A (110)-oriented surface of TiNb (space group I4/mmm) (t_film = 4.9 Å) was studied in r²SCAN+SOC, where its vacuum work function equals 3.45 eV.
Within SCAN+rVV10, a (100)-oriented surface of ZrMoN (space group P4/nmm) (t_film = 6.4 Å) is found to have a vacuum work function of 3.41 eV.
A (110)-oriented surface of La2Fe2P2N (space group C2/m) (t_film = 3.5 Å) was studied in DFT-HSE06, where its vacuum work function equals 2.41 eV.
Within DFT (LDA), a (110) film of NbWMo (about 8 Å thick ({10-10} on the underlying hexagonal axes)) is found to have a vacuum work function of 4.27 eV.
Within DFT-PBEsol, a (001)-oriented surface of Pd8InGa2 (space group Immm) (t_film = 6.1 Å) is found to have a vacuum work function of 5.01 eV.
Within r²SCAN+rVV10, the (001) surface of Hf2TiC2 (space group C2/m) (5.9 Å film) is found to have a vacuum work function of 2.91 eV.
Within DFT-r2SCAN, a (110)-oriented surface of Cr3Pd7 (space group C2/m) (t_film = 14.9 Å) (remark: not the ground state) is found to have a vacuum work function of 4.62 eV.
Within BEEF-vdW, a (101)-oriented surface of Sc5IrPt4 (space group P4/mmm) (t_film = 12.8 Å) is found to have a vacuum work function of 3.85 eV.
The (10-10) surface of Au5Cu (space group P-62m) (8.5 Å film) was studied in r²SCAN+SOC, where its vacuum work function equals 5.04 eV.
Within DFT-PBEsol, a (001)-oriented surface of ScAlGe (space group I4/mmm) (t_film = 13.7 Å) is found to have a vacuum work function of 3.54 eV.
Within r²SCAN+rVV10+SOC, a (10-10)-oriented surface of Hf3Zr3GaBi2 (space group P-62m) (t_film = 19.7 Å) is found to have a vacuum work function of 3.73 eV.
Within DFT (LDA), a (001)-oriented surface of HfPtGe (space group Pnma) (t_film = 11.5 Å) is found to have a vacuum work function of 4.44 eV.
Within DFT-HSE06, the (001) surface of CaRhSn2 (space group Cmcm) (7.5 Å film) (remark: doubtful) is found to have a vacuum work function of 3.93 eV.
Within r²SCAN+SOC, a (100)-oriented surface of Ag3Al (space group C2/m) (t_film = 10.0 Å) is found to have a vacuum work function of 4.24 eV.
Within DFT-HSE06, the (11-20) surface of CoCu (space group R-3m) (3.7 Å film) is found to have a vacuum work function of 4.11 eV.
A (100)-oriented surface of CuMnBiSe3 (space group P2_1/m) (t_film = 15.1 Å) was studied in DFT-PBEsol (remark: not the ground state), where its vacuum work function equals 4.63 eV.